Computed values

a-InGaZnO4, O atom (bonded to 1 In and 3 Zn; 3.38 Å from the defect) at an O vacancy (charge +2; the missing O was bonded to 2 Ga and 1 Zn; nearest metals Zn at 1.8 Å, Ga at 2.2 Å, Ga at 2.3 Å, Zn at 2.9 Å and Zn at 3.4 Å) by DFT-r2SCAN (remark: not checked against measurements; a learned potential made the glass; without the cell's charged background, about 0.2 eV higher per unit of positive charge; with the core hole its sign may differ) => initial-state ΔBE(O 1s) vs. the O mean in the defect-free film -0.20 eV, initial-state contribution to the O 1s binding energy shift, referenced to the same atom with no defect present -0.52 eV